Computed values

| compound | space group | system | functional | remark | result |
|---|---|---|---|---|---|
| magnesium monoxide (MgO) | - | substitutional Mn on the Mg site, net spin moment: 3 μB for charge +2, 4 μB for charge +1 | HISS | - | mass-weighted displacement ΔQ between the charge states (+2/+1) 1.68 amu^½ Å; largest displacement of an atom between the charge states (+2/+1) 0.24 Å |
| alpha-aluminum(III) oxide | - | pair made of H in an interstitial position and substitutional Hf on the Al site, total magnetization (μB): 0 for q = +2, 1 for q = +1, metastable minimum for q = +1 | HSE06 | one charge is never the lowest (negative U); the pair isn't bound at some charges | mass-weighted displacement ΔQ between the charge states (+2/+1) 1.22 amu^½ Å; largest displacement of an atom between the charge states (+2/+1) 0.10 Å |
| hafnium zirconate (HfZrO<sub>4</sub>) | Pc | pair made of H in an interstitial position and an O vacancy, O position, neighbour shell 2 Hf + 2 Zr averaging 2.19 Å, spin moment 1 μB at q = 0, 0 μB at q = -1, metastable at q = 0 | DD-r2SCAN | one charge is never the lowest (negative U) | mass-weighted displacement ΔQ between the charge states (0/-1) 2.59 amu^½ Å; largest displacement of an atom between the charge states (0/-1) 0.70 Å |
| aluminium nitride (AlN) | - | pair made of an Al vacancy and substitutional Ga on the Al site, net spin moment: 3 μB for charge 0, 2 μB for charge -1 | DD-r2SCAN | - | mass-weighted displacement ΔQ between the charge states (0/-1) 1.20 amu^½ Å; largest displacement of an atom between the charge states (0/-1) 0.11 Å |
| wurtzite GaN | P63mc | In on Ga's site next to interstitial N, net spin 2 μB at charge +1 and 1 μB at charge 0, in a metastable form at charge 0 | HISS | the pair isn't bound at some charges | mass-weighted displacement ΔQ between the charge states (+1/0) 3.06 amu^½ Å; largest displacement of an atom between the charge states (+1/0) 0.40 Å |
| germanium (Ge) | - | pair made of O in an interstitial position and a substitutional N impurity, net spin moment: 0 μB for charge +1, 1 μB for charge 0 | DD-r2SCAN | - | mass-weighted displacement ΔQ between the charge states (+1/0) 5.86 amu^½ Å; largest displacement of an atom between the charge states (+1/0) 0.55 Å |
| gallium monoarsenide (GaAs) | - | substitutional Rh on the Ga site, net spin moment: 1 μB for charge +1, 2 μB for charge 0 | HSE06 | the spin is unsure | mass-weighted displacement ΔQ between the charge states (+1/0) 2.54 amu^½ Å; largest displacement of an atom between the charge states (+1/0) 0.11 Å |
| alpha-quartz SiO2 | P3221 | F on O's site next to a vacancy of O, net spin 1 μB at charge +2 and 0 μB at charge +1, in a metastable form at charge +2 | DD-r2SCAN | one charge is never the lowest (negative U); the pair isn't bound at some charges | mass-weighted displacement ΔQ between the charge states (+2/+1) 5.36 amu^½ Å; largest displacement of an atom between the charge states (+2/+1) 0.57 Å |
| bixbyite diindium trioxide | Ia-3 | oxygen–indium divacancy, In sublattice position coordinated by 6 O atoms, mean separation 2.19 Å, total spin magnetization 2 μB (charge state +3), 1 μB (charge state +2) | HISS | the same atoms are lower as another defect | mass-weighted displacement ΔQ between the charge states (+3/+2) 3.07 amu^½ Å; largest displacement of an atom between the charge states (+3/+2) 0.17 Å |
| Zn-on-Hf substitutional defect near the amorphous HfO<sub>2</sub>/amorphous InGa<sub>3</sub>Zn<sub>2</sub>O<sub>8</sub> heterointerface | - | interface 2, depth 2.5 Å into a-HfO<sub>2</sub>, 6 oxygen neighbors | HSE06 | one site in one model; a metastable level; includes a wider rearrangement of the stack; involves a charge at which the stack's own anions bond to each other; this method missed its lab check; includes rebonding | mass-weighted displacement ΔQ between the charge states (+2/+1) 16.8 amu^½ Å |
| hexagonal La2O3 | P-3m1 | Ni on La's site, net spin 2 μB at charge -1 and 1 μB at charge -2, in a metastable form at charge -1 | r2SCAN | it has rearranged away from the named sites | mass-weighted displacement ΔQ between the charge states (-1/-2) 3.42 amu^½ Å; largest displacement of an atom between the charge states (-1/-2) 0.32 Å |
| interstitial Si near the interface of SiO2 on Si3N4 | - | 6.6 Å into the amorphous Si3N4 from interface 2, bonded to 4 N at charge +4, bonded to 1 H + 2 N + 1 Si at charge -2 | HSE06 | one site in one model; includes a wider rearrangement of the stack; the defect moves or rebonds away from this site; not converged with the cell's size; its depth differs with its charge; this method missed its lab check; includes rebonding | mass-weighted displacement ΔQ between the charge states (0/-2) 23.0 amu^½ Å |
| rhombohedral lanthanum aluminium oxide | - | substitutional Co on the Al site, total magnetization (μB): 0 for q = 0, 1 for q = -1, metastable minimum for q = -1 | DD-r2SCAN | a lower electronic state was found | mass-weighted displacement ΔQ between the charge states (0/-1) 1.83 amu^½ Å; largest displacement of an atom between the charge states (0/-1) 0.13 Å |
| elemental silicon (Si) | - | pair made of a substitutional Sn impurity and a substitutional In impurity, net spin moment: 1 μB for charge 0, 0 μB for charge -1 | HISS | the pair isn't bound at some charges | mass-weighted displacement ΔQ between the charge states (0/-1) 1.60 amu^½ Å; largest displacement of an atom between the charge states (0/-1) 0.08 Å |
| C | Fd-3m | B on C's site next to a vacancy of C, net spin 1 μB at charge 0 and 2 μB at charge -1 | r2SCAN | - | mass-weighted displacement ΔQ between the charge states (0/-1) 0.50 amu^½ Å; largest displacement of an atom between the charge states (0/-1) 0.10 Å |
| rutile (titanium(IV) oxide) | - | substitutional Mn on the Ti site, net spin moment: 4 μB for charge +1, 3 μB for charge 0 | HSE06 | the same atoms are lower as another defect; depends on the cell's size | mass-weighted displacement ΔQ between the charge states (+1/0) 3.65 amu^½ Å; largest displacement of an atom between the charge states (+1/0) 0.25 Å |
| cassiterite (tin(IV) oxide) | - | substitutional P on the O site, net spin moment: 1 μB for charge +4, 0 μB for charge +3 | DD-r2SCAN | it has rearranged away from the named sites; one charge is never the lowest (negative U); the same atoms are lower as another defect; an unsure charge correction | mass-weighted displacement ΔQ between the charge states (+4/+3) 1.87 amu^½ Å; largest displacement of an atom between the charge states (+4/+3) 0.11 Å |
| a P vacancy near the interface of pseudomorphic In0.5Ga0.5P on GaAs(001) | - | 3.5 Å into the In0.5Ga0.5P from interface 1, at a site bonded to 2 Ga + 2 In | HSE06 | one site in one model; one charge is only metastable; includes a wider rearrangement of the stack; not converged with the cell's size; this method missed its lab check; includes rebonding | mass-weighted displacement ΔQ between the charge states (-1/-3) 15.3 amu^½ Å |
| β-Si3N4 | P63/m | Hf on Si's site next to interstitial O, net spin 0 μB at charge 0 and 1 μB at charge -1 | DD-r2SCAN | one charge is never the lowest (negative U) | mass-weighted displacement ΔQ between the charge states (0/-1) 4.63 amu^½ Å; largest displacement of an atom between the charge states (0/-1) 0.73 Å |
| zinc monoselenide (ZnSe) | - | substitutional P on the Se site, net spin moment: 0 μB for charge +1, 1 μB for charge 0 | r2SCAN | one charge would lose its carrier to a band | mass-weighted displacement ΔQ between the charge states (+1/0) 13.49 amu^½ Å; largest displacement of an atom between the charge states (+1/0) 0.86 Å |
| m-hafnium(IV) oxide | - | pair made of N in an interstitial position and substitutional Ti on the Hf site, total magnetization (μB): 1 for q = -2, 0 for q = -3, metastable minimum for q = -2 | r2SCAN | one charge is never the lowest (negative U); the same atoms are lower as another defect | mass-weighted displacement ΔQ between the charge states (-2/-3) 5.94 amu^½ Å; largest displacement of an atom between the charge states (-2/-3) 0.40 Å |
| zinc-blende SiGe | F-43m | pair made of a Ge vacancy and substitutional Ga on the Si site, ordered-alloy cell, N↑ − N↓ equivalent to 1 μB with defect charge 0 and 2 μB with defect charge -1 | HISS | the same atoms are lower as another defect; the spin is unsure | mass-weighted displacement ΔQ between the charge states (0/-1) 4.03 amu^½ Å; largest displacement of an atom between the charge states (0/-1) 0.24 Å |
| interstitial O atom in the vicinity of the a-Al<sub>2</sub>O<sub>3</sub>/a-In<sub>3</sub>GaZn<sub>2</sub>O<sub>8</sub> interface | - | 2.4 Å from interface 1 inside amorphous In<sub>3</sub>GaZn<sub>2</sub>O<sub>8</sub>, coordinated by 2 Ga + 1 O in the +2 charge state and by 2 Ga + 1 Zn in the -2 state | HSE06 | one site in one model; the glass itself may hold the carrier; the defect moves or rebonds away from this site; not converged with the cell's size; its depth differs with its charge; this method missed its lab check; includes rebonding | mass-weighted displacement ΔQ between the charge states (0/-2) 29.1 amu^½ Å |
| β-gallium sesquioxide | C2/m | substitutional Bi on the Ga site, Ga sublattice position coordinated by 6 O atoms, mean separation 2.00 Å, total spin magnetization 1 μB (charge state +1), 0 μB (charge state 0) | HISS | - | mass-weighted displacement ΔQ between the charge states (+1/0) 1.91 amu^½ Å; largest displacement of an atom between the charge states (+1/0) 0.14 Å |
| monoclinic zirconium(IV) oxide | - | substitutional As on the Zr site, net spin moment: 1 μB for charge -2, 0 μB for charge -3 | r2SCAN | one charge is never the lowest (negative U); the same atoms are lower as another defect | mass-weighted displacement ΔQ between the charge states (-2/-3) 3.11 amu^½ Å; largest displacement of an atom between the charge states (-2/-3) 0.24 Å |